Calculated properties

hydroxylated α-cristobalite SiO2(101) (single silanols, 4.9 OH/nm²), reaction O-W(NtBu)2(NMe2)* + H2O + H2O → O-W(NtBu)2(OH)* + HNMe2 + H2O (co-reactant's ligand exchange; following O-H* + W(NtBu)2(NMe2)2 → O-W(NtBu)2(NMe2)* + HNMe2; the grafted W is bonded to one O of the surface), simulation box cross-sectional area: 1.63 nm2; r2SCAN+rVV10 (remark: not checked against measurements); coadsorption energy of both molecules in the pre-reaction state, negative when bound -0.64 eV; overall reaction energy ΔE (isolated reactants → isolated products) 0.09 eV; reaction energy from separated reactants to separated products at the most favorable site found -0.02 eV; E(adsorbed products before desorption) − E(separated reactants) -1.46 eV; desorption energy for both volatile products 1.56 eV
β-Si3N4 (0001) slab with 6.0 surface NH2 and 6.0 surface NH per square nanometer, etch step (*N)2(*NH)SiF + HF(g) + iPrOH(g) → (*N)2SiF2···*NH2 + CH3(CH(CH3)(OH))(g) (HF adding across the Si-N back bond (to *NH), with iPrOH as the proton's relay), periodic surface cell, 1.50 nm² in area; ωB97M-V//r2SCAN+rVV10 with a CCSD(T) cluster correction (remark: not checked against measurements); total binding energy of the two co-adsorbed molecules before reaction (negative if bound) -1.26 eV; overall reaction energy, separated reactants to separated products 0.28 eV; energy of reaction from the isolated reactants to the adsorbed products, without desorption -0.43 eV; energy change on desorption of the gaseous product 0.71 eV
H/Si(110) at a coverage of one H on every top-layer Si atom, etch step (*Si)(*SiH)2SiH + H2O(g) + NH3(g) → (*Si)(*SiH)2Si(OH) + H2(g) + NH3(g) (H2O replacing H, with NH3 as the proton's relay), simulation box with 1.25 nm² in-plane area; HSE06-D3(BJ)//r2SCAN+rVV10 (remark: not checked against measurements); total binding energy of the two coadsorbed reactants relative to the free molecules and surface (negative if bound) -0.57 eV; overall reaction energy (isolated reactants to isolated products) -0.48 eV; ΔE_rxn from isolated reactants to adsorbed products (before desorption) -0.59 eV; energy cost of releasing both volatile products from the surface into the gas phase 0.11 eV
GaN(10-10), with one NH2 on each top Ga and one H on each top N, etch step *Ga + *NH2 + HF(g) + NH3(g) → *Ga-F + NH3(g) + NH3(g) (HF turning NH2 into NH3, with NH3 as the proton's relay), 0.99 nm² cell; HSE06-D3(BJ)//r2SCAN+rVV10 (remark: not checked against measurements); total binding energy of the two coadsorbed reactants relative to the free molecules and surface (negative if bound) -1.12 eV; overall reaction energy (isolated reactants to isolated products) -0.84 eV; ΔE_rxn from isolated reactants to adsorbed products (before desorption) -0.99 eV; energy cost of releasing both volatile products from the surface into the gas phase 0.16 eV
slab of Ge(100)-(2×1) with one OH and one H bonded to every dimer, OH lining one side of the row and H the other, etch step (*Ge)2(*GeH)Ge(OH) + HF(g) + H2O(g) → (*Ge)(*GeH)GeF(OH) + *GeH + H2O(g) (HF breaking the Ge-Ge back bond, with H2O as the proton's relay), Ge with initial-state bonds to O at 1.80 Å and to Ge at 2.44, 2.45 and 2.52 Å, 2.44 Å bond cleaving, in a 1.28 nm² cell; HSE06-D3(BJ)//r2SCAN+rVV10 (remark: not checked against measurements); total binding energy of the two coadsorbed reactants relative to the free molecules and surface (negative if bound) -1.48 eV; overall reaction energy (isolated reactants to isolated products) 0.11 eV; reaction energy from separated reactants to separated products at the most favorable site found 0.07 eV; ΔE_rxn from isolated reactants to adsorbed products (before desorption) -0.45 eV; E_des of the gaseous product 0.55 eV
mixed OH/H termination of Si0.5Ge0.5(100), with OH on the dimer Si and H on the dimer Ge, on alternate sides of the row, etch step (*Ge)(*GeH)(*Si)Si(OH) + HF(g) + HF(g) → (*Ge)(*GeH)(*Si)SiF + HF(g) + H2O(g) (HF replacing OH, with a second HF as the proton's relay), Si site with initial d(Si–O) = 1.66 Å, d(Si–Si) = 2.37 Å, d(Si–Ge) = 2.39, 2.46 Å, 1.22 nm² supercell; RPBE//r2SCAN+rVV10 (remark: not checked against measurements; one random arrangement of the alloy); total binding energy of the two co-adsorbed molecules before reaction (negative if bound) -0.49 eV; overall reaction energy, separated reactants to separated products -0.45 eV; energy of reaction from the isolated reactants to the adsorbed products, without desorption -0.65 eV; total desorption energy of both volatile products 0.20 eV
amorphous Si2N2O with 1.7 NH2, 3.4 OH and 3.4 NH per nm², etch step (*N)(*O)2Si(NH2) + HF(g) + NH3(g) → (*N)(*O)SiF(NH2) + *OH + NH3(g) (HF breaking the Si-O back bond, with NH3 as the proton's relay), at the Si that starts bonded to O at 1.63, O at 1.64, N at 1.71 and N at 1.72 Å, whose 1.63 Å bond breaks, 1.18 nm² cell; RPBE//r2SCAN+rVV10 (remark: not checked against measurements; a proton is already shared or passed in the adsorbed state; one patch of a glass that a learned potential made; one site of one small amorphous model; other bonds change too; the surface is metastable, as it has a lower form); total binding energy of the two coadsorbed reactants relative to the free molecules and surface (negative if bound) -0.77 eV
fluorinated bixbyite Y2O3(111), with 9.3 F per nm², etch step *YF2 + *O + HF(g) + HF(g) → *YF2-F + *O-H + HF(g) (HF splitting its H-F bond over YF2 and O, with a second HF as the proton's relay), at a site with one Y that starts bonded to O at 2.20, O at 2.22, O at 2.28, O at 2.33, F at 2.29 and F at 2.38 Å, 1.94 nm² cell; RPBE//r2SCAN+rVV10 (remark: not checked against measurements; the surface has many forms, and lower ones may exist); total binding energy of the two coadsorbed reactants relative to the free molecules and surface (negative if bound) -0.38 eV; overall reaction energy (isolated reactants to isolated products) -1.00 eV; ΔE_rxn from isolated reactants to adsorbed products (before desorption) -1.56 eV; E_des of the gaseous product 0.55 eV